| compound | space group | theory | remark | excess enthalpy over a mechanical mixture of Cm In2Ga3AlAs6 and Cm In2Ga3AlSb6 [meV/atom] |
|---|---|---|---|---|
| AlAs2Ga3In2Sb4 | Cm, #8 | DFT-PBE | doubtful: it includes the strain energy of another functional's geometry | 28.43 |